{"formula": "the gas-phase ion-pair formation e⁻ + PO → P⁺ + O⁻ + e⁻", "xc": "CCSD(T)//ωB97X-D3(BJ)", "remark": "not checked against measurements", "thermochemical threshold energy at 0 K [eV]": 15.08}
{"formula": "the gas-phase dissociative ionization e⁻ + IrI2 → IrI⁺ + I + 2 e⁻", "xc": "B2GP-PLYP-D3(BJ)//ωB97X-D3(BJ)", "remark": "not checked against measurements; includes a large, rough spin-orbit shift", "thermochemical threshold energy at 0 K [eV]": 11.31}
{"formula": "B(NH2)2 + F⁻ channel of DEA to gaseous BF(NH2)2", "xc": "CCSD(T)//ωB97X-D3(BJ)", "remark": "not checked against measurements", "thermochemical threshold energy at 0 K [eV]": 3.88}
{"formula": "gas-phase DEA reaction NbO(NH2)2 + e⁻ → Nb(NH2)2⁻ + O", "xc": "ωB97M-V//ωB97X-D3(BJ)", "remark": "not checked against measurements", "thermochemical threshold energy at 0 K [eV]": 7.27}
{"formula": "the gas-phase dissociative ionization e⁻ + SiHF2 → SiHF⁺ + F + 2 e⁻", "xc": "PBE0-D3(BJ)//ωB97X-D3(BJ)", "remark": "not checked against measurements", "thermochemical threshold energy at 0 K [eV]": 14.55}
{"formula": "the gas-phase dissociative electron attachment e⁻ + HfOBr → HfBr⁻ + O", "xc": "B2GP-PLYP-D3(BJ)//ωB97X-D3(BJ)", "remark": "not checked against measurements", "thermochemical threshold energy at 0 K [eV]": 7.15}
{"formula": "dipolar dissociation (DD) channel e⁻ + HfCl3(NH2) → [NH2]⁻ + [HfCl3]⁺ + e⁻ (gas phase)", "xc": "B2GP-PLYP-D3(BJ)//ωB97X-D3(BJ)", "remark": "not checked against measurements", "thermochemical threshold energy at 0 K [eV]": 11.77}
{"formula": "the gas-phase dissociative ionization e⁻ + LuOCl → LuCl + O⁺ + 2 e⁻", "xc": "PBE0-D3(BJ)//ωB97X-D3(BJ)", "remark": "not checked against measurements", "thermochemical threshold energy at 0 K [eV]": 19.37}
{"formula": "gas-phase ion-pair formation e⁻ + GaF3(thf) → GaF2(thf)⁺ + F⁻ + e⁻", "case": "thf: tetrahydrofuran", "xc": "B2GP-PLYP-D3(BJ)//ωB97X-D3(BJ)", "remark": "not checked against measurements", "thermochemical threshold energy at 0 K [eV]": 8.97}
{"formula": "electron-attachment-induced OH loss from gas-phase P(OH)2 giving P(OH)⁻", "xc": "r²SCAN-D4//ωB97X-D3(BJ)", "remark": "not checked against measurements", "thermochemical threshold energy at 0 K [eV]": 3.45}
{"formula": "gas-phase ion-pair formation e⁻ + TeCl(NEtMe) → TeCl⁻ + NEtMe⁺ (rearranged) + e⁻", "xc": "ωB97M-V//ωB97X-D3(BJ)", "remark": "not checked against measurements", "thermochemical threshold energy at 0 K [eV]": 4.79}
{"formula": "gas-phase dissociative ionization e⁻ + MoCl5(NHMe) → MoCl5⁺ + NHMe + 2 e⁻", "xc": "PBE0-D3(BJ)//ωB97X-D3(BJ)", "remark": "not checked against measurements", "thermochemical threshold energy at 0 K [eV]": 10.57}